At the optPBE-vdW level, hexagonal Ti4CuGaN2 (titanium copper gallium nitride) (space group P-6m2) shows a cell volume per atom of 13.0 Å^3/atom.
According to PET-OMat-S (machine-learned potential), cubic Mg6HfO8 (magnesium hafnium oxide) (space group Fm-3m) has an incompressibility of 126 GPa.
At the DFT (PBEsol) level, trigonal Ti5TaAl2C4 (titanium tantalum aluminum carbide) (space group P-3m1) shows a ρ(300 K) of 26.4 micro-ohm cm.
At the PET-OMat-S (machine-learned potential) level, orthorhombic ordered Cd0.5Hg0.5Te (space group Pmn21) shows an isotropic average of the lattice thermal conductivity tensor at 300 K of 1.431 W/(m K) and a Tr(κ_L)/3 at 300 K with zero isotopic mass variance of 1.435 W/(m K).